Calculated properties

Pd-Al compound Pd2Al3 (P-3m1), free-standing [10-10] NW (diameter 0.64 nm), periodic Al9Pd6 cell of 15 atoms, current parallel to the wire, at 300 K / DFT-r2SCAN (remark: not checked against measurements; partly reconstructed from the ideal cut) / ballistic conductance G_b with E_F shifted by -0.2 eV: 3.72 G₀ / ballistic conductance G_b with E_F shifted by -0.1 eV: 3.76 G₀ / ballistic conductance G_b with E_F shifted by +0.1 eV: 2.87 G₀ / ballistic conductance G_b with E_F shifted by +0.2 eV: 1.96 G₀
AlCl3(ads) on Ni(111) / rev-vdW-DF2 (remark: some starts fell apart, so it may be short-lived) / change in zero-point vibrational energy (ZPVE) upon adsorption: 0.01 eV / net Bader charge of the adsorbate: 0.09 e / work function change upon adsorption at one adsorbate per 0.85 nm²: 0.44 eV / ω_max of the adsorbate (harmonic): 512 cm-1
Si–Co–Si-terminated CoSi2(111) dosed from the pristine state to 24.6 adsorbed O per nm², removal of one surface atom as Co(g), in-plane supercell area: 1.10 nm2 / rev-vdW-DF2//r2SCAN+rVV10 (remark: not checked against measurements; a rebuilt layer, which a real surface needn't reach; an upper bound; the slab may be too thin) / energy of removal at the most favourable site found, using surface ligands where any are needed: 5.48 eV
TS of the ligand exchange WBr5(g) + BCl3(g) → WBr4Cl(g) + BBrCl2(g), S = 1/2 pathway, step 2/2 / ωB97X-D3(BJ) / d(W–Br) for the bond broken by the reaction: 2.77 Å / MBO of the W–Br bond that breaks in the reaction: 0.39 / d(B–Cl) for the bond broken by the reaction: 2.63 Å / MBO of the B–Cl bond that breaks in the reaction: 0.20 / tungsten–chlorine distance for the bond that the reaction forms: 2.36 Å / MBO(W–Cl) for the bond formed during the reaction: 0.91
SiO2(101) (α-cristobalite, 4.9 single silanols/nm²), band of the bend of CH bonded to two C and Hf (the 5th highest in wavenumber of 5 such; 3 modes per cell) at the reacting site before the step O-Hf(C5H5)(OH)2* + H2O → O-Hf(OH)3* + CpH (earlier: HfCp(NMe2)3 binds at O-H and loses NMe2 as HNMe2, then H2O replaces the grafted group's NMe2 with OH, releasing HNMe2 (twice)), slab model with a cell area of 1.6 nm² / r2SCAN+rVV10 (remark: not checked against measurements) / infrared band strength per cell for out-of-plane polarisation: 68 km/mol
wurtzite ZnO (P63mc), vacancy–F complex (V_{Zn}–F_{O}), N↑ − N↓ equivalent to 2 μB at q = +1 and 1 μB at q = 0 / DFT-HSE06 (remark: the carrier changes its orbital on the way; such barriers missed their lab check, and real ones can be far lower) / Marcus activation energy for electron capture by the defect in charge state +1: 0.90 eV / ΔE_b for hole capture, q = 0 (classical, from potential energy curves along the configuration coordinate): 0.02 eV / activation barrier for capture of a hole at charge 0, Marcus model: 0.03 eV
stibnite Sb2S3 (Pnma), interstitial W / G0W0 from r2SCAN + r2SCAN+rVV10 relaxation energies (remark: a lower state may be missing; spin-orbit coupling matters here, and is left out; less sure for a partly filled d or f shell; an unsure finite-size correction; not converged with the cell's size; not checked against measurements) / (6+/5+) transition level above the valence band: 0.85 eV
the reaction TiF4(g) + 37/12 SiH3CH3(g) → TiSi2(s) + 1/3 SiF3CH3(g) + 3/4 SiF4(g) + 13/4 H2(g) + 11/4 CH4(g) / CCSD(T) with measured sublimation enthalpies and rev-vdW-DF2's formation energy of the solid / change in enthalpy on reaction, ΔH, at 298 K: -3.28 eV
monoclinic HfO2 (P21/c), Rh on the Hf site (Rh_{Hf}), charge +1, spin 1, about C1 symmetry, nucleus: Hf with 7 O at 2.02 to 2.30 Å, 3.45 Å from the atom with the most spin / DD-PBE0 on HSE06 geometries / atomic spin population (Voronoi partitioning): 0.001 electrons
4H-SiC (P63mc), defect pair of interstitial H and vanadium on the Si site, 4H polytype, charge +2, on the Si site with 4 C at 1.88 to 1.89 Å, atom: Si with 4 C at 1.84 to 1.97 Å and 1 V at 2.52 Å, 2.5 Å from the defect / HSE06 ΔSCF on r2SCAN geometries (remark: such values missed their lab check; the frozen core may make Si's shifts 10 to 20% too large) / Si 2p binding energy shift with respect to the corresponding site in the pristine bulk: 1.19 eV / Si 2p XPS chemical shift vs. the mean of all silicon sites in the defect-free crystal: 1.21 eV
interstitial H near the Al2O3/GaAs(001) interface, the GaAs being As-terminated, 3.5 Å into the amorphous Al2O3 from interface 2, the lower As-terminated (001) face of GaAs against Al2O3, bonded to 1 O at charge +1, bonded to 1 Al at charge -1 / TASK (remark: one site in one model; one charge is only metastable; its depth differs with its charge; the same calculation in HSE06 missed its lab check) / E(+1/-1) − E_V, with E_V of GaAs: -0.19 eV
cubic BN (F-43m) doped with S on 3.12% of the N sites (2.7×10²¹ cm⁻³), neutral dopants on a regular lattice, r2SCAN cell of the dopant-free crystal, SOC off / LAK on r2SCAN geometries (remark: not checked against measurements) / Fermi velocity relative to that of the undoped band, corrected for supercell zone folding: 0.95 / unfolded spectral weight at the Fermi level: 93 % / sulfur admixture in the band at the Fermi energy: 9.2 % / wavefunction weight of the undoped band on the replaced atom at k_F: 1.2 %
clean (100) surface of germanium with p(2×2) ordering of buckled dimers, surface Ge atom (bonded to 3 Ge, and to Ta of the adsorbate; 0.2 Å below the adsorbate-free surface's top heavy atom) beside the adsorbed product of the step Ta(NMe2)5 → Ta(NMe2)4* + NMe2*, adsorbed at a surface density of 0.78 × 10¹⁴ per cm² / r2SCAN on r2SCAN+rVV10 geometries (remark: the product may have lower forms) / ground-state QTAIM charge of Ge: -0.19 e / q_Bader(Ge) with the core hole (hole charge included): -0.47 e
low-density a-InGaZnO4 model with ρ = 4.75 g·cm⁻³, H atom (neighbours Ga at 1.69 Å (which has 4 O), In at 2.12 Å (4 O), In at 2.34 Å (4 O); nearest O at 2.50 and 2.52 Å) at an O vacancy holding one H (charge +1; as H on metal; the missing O was bonded to 2 In and 1 Ga; nearest metals Ga at 1.7 Å, In at 2.2 Å, In at 2.3 Å, Ga at 3.0 Å and Zn at 3.1 Å) / LAK on r2SCAN geometries (remark: such values missed their lab check, which had only other elements; a learned potential made the glass) / ²H quadrupolar coupling constant (C_Q): 0.058 MHz / EFG asymmetry parameter η: 0.46
C (Fd-3m), S–Ge complex (S_{C}–Ge_{C}), charge -1, spin 1/2, about Cs symmetry, nucleus: Ge with 3 C at 1.77 to 1.78 Å and 1 S at 1.98 Å, part of the defect, 2.71 Å from the atom with the most spin / DD-PBE0 on HSE06 geometries / ⁷³Ge quadrupolar coupling constant: -13.7 MHz / atomic spin population (Voronoi partitioning): 0.007 electrons
polar o-ZrO2 with 6.25% of the cations replaced by La and 1.56% of the O sites left vacant as compensation, -1% biaxially strained (001) film, disorder represented by a single Zr30La2O63 SQS, concerted polarization flip via Pbcm as the oxygens pass between cations from one side of their plane to the other / r2SCAN+rVV10 (remark: not checked against measurements) / polarization switching barrier: 122.0 meV per formula unit / total energy change on polarization reversal with the dopant configuration frozen: 4.8 meV per formula unit / c-axis spontaneous polarization, half the polarization change on switching: 64.5 μC/cm2
In-Ga-O in the amorphous phase (In:Ga at. ratio 1:5), O atom (neighbours Ga at 1.78 Å (which has 3 O), In at 2.05 Å (5 O), In at 2.14 Å (6 O); 3.09 Å from the defect) at an O vacancy (charge +1; the missing O was bonded to 3 Ga; nearest metals Ga at 1.9 Å, Ga at 2.0 Å, Ga at 2.4 Å, Ga at 2.9 Å and In at 3.7 Å) / HSE06 on r2SCAN geometries (remark: not checked against measurements; a learned potential made the glass; this form is never the stable one in HSE06) / ¹⁷O a_iso: -25.0 MHz / principal ¹⁷O hyperfine coupling constant of smallest magnitude: -16.6 MHz / ¹⁷O hyperfine coupling A_yy (intermediate-magnitude principal value): -16.9 MHz / principal value of A(¹⁷O) with the largest magnitude: -41.5 MHz
reaction SiH2SiH2* → 2 SiH2* on Si-terminated ZrSi2(021) (axes c < a < b) / harmonic transition-state theory on optB88-vdW//rev-vdW-DF2 (remark: the same calculation in rev-vdW-DF2 missed its lab check on barriers; a much lower path may exist) / log10 of the forward rate coefficient in s⁻¹ at 200 °C: -3.9 / log10 of the forward rate coefficient in s⁻¹ at 300 °C: -0.9 / log10 of the forward rate coefficient in s⁻¹ at 400 °C: 1.2 / log10 of the site-normalized backward rate constant in s⁻¹ at unit coverages, 300 °C: 2.1
C dangling bond with three Si neighbors and an added H atom near the polar 4H-SiC/SiO2 interface in model 3, 0.9 Å deep in 4H-SiC, interface 2, C-face (000-1) 4H-SiC/SiO2 / DFT-r2SCAN (remark: one site in one model; a lower structure may be missing; the same calculation in HSE06 missed its lab check) / E_b (positive = bound) vs. H_i at 5.0 Å depth in 4H-SiC, E_F = E_VBM of 4H-SiC: 2.98 eV / binding energy (positive if bound) relative to interstitial H 5.0 Å into the 4H-SiC, Fermi level at mid-gap of 4H-SiC: 4.28 eV / E_b (positive = bound) vs. H_i at 5.0 Å depth in 4H-SiC, E_F = E_CBM of 4H-SiC: 2.06 eV
one zirconium atom on an unsupported 1H-MoSe2 monolayer with two neighbouring columns of selenium removed / r2SCAN+rVV10 (remark: not checked against measurements; leaving the opening costs more) / activation energy for penetration of the sheet from the site where it lands: 0.75 eV
hexagonal La2O3 (P-3m1), Si–N complex (Si_{La}–N_{O}), charge -1, spin 1/2, on the O site with 4 La at a mean 2.39 Å, about C1 symmetry, nucleus: La with 7 O at 2.32 to 2.74 Å, 6.71 Å from the atom with the most spin / PBEsol on HSE06 geometries (remark: this charge is never the stable one; the cell is far too small for this state; the isotropic part lacks core polarization) / isotropic hyperfine constant a_iso of ¹³⁹La: 24.3 MHz / axial component T of the ¹³⁹La A-tensor (A∥ = a_iso + 2T): -0.39 MHz
gaseous FCO, name: fluoroformyl radical / binary-encounter-Bethe (BEB) theory on G0W0 levels//ωB97X-D3(BJ) (remark: not checked against measurements) / total ionization cross section at an incident electron energy of 100 eV: 4.08 Å² / total ionization cross section at an incident electron energy of 200 eV: 3.67 Å² / total ionization cross section at an incident electron energy of 500 eV: 2.39 Å² / total ionization cross section at an incident electron energy of 1000 eV: 1.51 Å²
Si0.5Ge0.5(100) decorated with OH on each dimer's Si atom and H on its Ge atom, zigzag along the row, band of the bend of GeH bonded to Ge and two Si (2 modes per cell) at the reacting site after the step O-H* + SiMe3(NMe2) → O-SiMe3* + HNMe2, slab model with a cell area of 1.2 nm² / rev-vdW-DF2 (remark: not checked against measurements; one random arrangement of the alloy; the product may have lower forms) / infrared band strength per cell for out-of-plane polarisation: 0.5 km/mol
amorphous InGaZnO_x (In/Ga/Zn molar ratio 5/1/3), O atom (bonded to 1 In and 3 Zn; to 1 In and 2 Zn without the defect; 2.21 Å from the defect) at an O vacancy (charge +2; the missing O was bonded to 2 In and 2 Zn; nearest metals In at 2.1 Å, Zn at 2.4 Å, In at 2.5 Å, Zn at 2.7 Å and Zn at 2.9 Å) / LAK on r2SCAN geometries (remark: such values missed their lab check; a learned potential made the glass; includes a lasting rearrangement of the glass) / oxygen-17 quadrupolar coupling C_Q: -1.44 MHz